| Crystal | Symmetry | Functional | Result |
|---|---|---|---|
| tetragonal ScTiAg4Al2 intermetallic | P4/mmm | r2SCAN meta-GGA | unscreened free-carrier plasma energy ħω_p 3.95 eV; lowest bulk plasmon energy 12.55 eV; solar absorptivity of the opaque material 50 %; visible transmittance T_vis at a film thickness of 10 nm 32 %; hyperbolic bandwidth 0.00 eV; absorptive part ε2 of the interband dielectric function averaged from 800 to 2500 nm 23 |
| monoclinic Cu3Ag2Al2 intermetallic | C2/m | r2SCAN meta-GGA | unscreened free-carrier plasma energy ħω_p 7.39 eV; lowest principal unscreened plasma frequency 7.15 eV; lowest bulk plasmon energy 13.33 eV; −Re(ε)/Im(ε) at a wavelength of 633 nm 0.73; solar absorptivity of the opaque material 27 %; visible transmittance T_vis at a film thickness of 10 nm 34 % |
| trigonal Sc3YC2Te2 | P3m1 | r2SCAN meta-GGA | unscreened free-carrier plasma energy ħω_p 2.31 eV; lowest principal unscreened plasma frequency 1.15 eV; lowest bulk plasmon energy 0.72 eV; energy width of the transparent range above the plasmon 0.00 eV; solar absorptivity of the opaque material 62 %; visible transmittance T_vis at a film thickness of 10 nm 36 % |
| orthorhombic CaAg6Zn6 intermetallic | Immm | r2SCAN meta-GGA | unscreened free-carrier plasma energy ħω_p 6.01 eV; lowest principal unscreened plasma frequency 5.81 eV; lowest bulk plasmon energy 8.02 eV; −Re(ε)/Im(ε) at a wavelength of 633 nm 1.6; solar absorptivity of the opaque material 20 %; visible transmittance T_vis at a film thickness of 10 nm 29 % |